Computed values

Within r2SCAN, Au₅GaSn₄ (P1, No. 1) is found to have an electronic DOS at the Fermi energy of 0.37 per eV per atom. K₂Zn₂Be₂Si₃O₁₁ (Imma, No. 74) was studied in r2SCAN, where its Be NQCC (absolute value) equals 0.331 MHz and its highest ν_NQR(Be) equals 0.182 MHz. Within r2SCAN+rVV10, TlTcCl4 (P-1) is found to have a volume of 26.4 A^3/atom. C10H6N2O2 (P-1) was studied in r2SCAN+rVV10, where its calculated band gap equals 2.01 eV. Mg₂Pd (Fd3̄m, No. 227) was studied in r2SCAN, where its imaginary dielectric function ε2 (interband only) at 3 eV equals 9.3 and its imaginary dielectric function ε2 (interband only) at 5 eV equals 3.3. As (Cmce) was studied in r2SCAN+rVV10, where its reflectivity at 450 nm equals 45 %, its reflectivity at 550 nm equals 42 %, its reflectivity at 633 nm equals 40 % and its reflectivity at 650 nm equals 40 %. TiRh₃Ga₂ (P4/mmm, No. 123) was studied in r2SCAN, where its ⟨V_Bader⟩(Ti) equals 9.6 Å3, its ⟨V_Bader⟩(Rh) equals 17.4 Å3 and its ⟨V_Bader⟩(Ga) equals 10.9 Å3. C₁₄H₂₈Eu₂N₄O₂₄ (P1̄, No. 2) was studied in r2SCAN+rVV10, where its largest sphere-integrated spin magnetisation equals 5.97 Bohr magnetons. Within r2SCAN, WCrAl2 (P4mm) is found to have a volume of 14.1 A^3/atom. Within r2SCAN+rVV10, Ba2EuCl7 (P21/c) is found to have a B/G of 2.31, a speed of sound (longitudinal) of 3.66 km/s, a transverse sound velocity of 1.92 km/s, an average acoustic velocity of 2.15 km/s, a Debye temp. of 211 K and an amorphous limit of the lattice thermal conductivity of 0.45 W/m·K. Within r2SCAN+rVV10, BaIrBi₃ (Pmn2₁, No. 31) is found to have a ρλ product along the least favorable axis of 36.1 ×10⁻¹⁶ Ω m². Within GW (G0W0@r2SCAN), In₂SeS₂ (I4₁md, No. 109) is found to have a calculated band gap of 3.21 eV. La4Sb2TeS (Imma) was studied in r2SCAN+rVV10, where its hyperbolic bandwidth equals 0.00 eV and its avg. Im ε_inter for λ from 800 to 2500 nm equals 3.3. Within r2SCAN, Y₂Rh₉B₆ (P6/mmm, No. 191) is found to have a lightness (L*) of 74, a CIELAB a* of 2, a colour coordinate b* of 8 and a CIELAB chroma C* of 9. Within r2SCAN, Co₄RhIr (F4̄3m, No. 216) is found to have an imaginary dielectric function ε2 (interband only) at 3 eV of 19 and an imaginary dielectric function ε2 (interband only) at 5 eV of 6.0. BaCo₃O₆ (C2/m, No. 12) was studied in r2SCAN+U, where its energy offset ΔE to the next same-spin valence band equals 0.05 eV.